* amorphous TiO2 with 4.1 OH/nm², reaction O-[C6H11]* + Ru(EtCp)2 → O-Ru(EtCp)* + [C6H11]EtCp (Ru(EtCp)2 = bis(ethylcyclopentadienyl)ruthenium) at a full inhibitor layer of 3-hexyne (bound by hexyne + H* → C6H11*; 2.7 per nm²), less one molecule per cell,, 1.46 nm² cell: r2SCAN+rVV10 (remark: an unconfirmed saddle; one patch of a glass that a learned potential made) C–C distance at the reaction center in the transition-state structure 1.52 Å, transition-state Ru–O distance (reacting atoms) 2.08 Å, transition-state C–O distance (reacting atoms) 1.84 Å, smallest of 5 reacting Ru–C interatomic distances at the saddle point 2.14 Å, d(Ru–C)_TS, longest of 5 reacting pairs 2.68 Å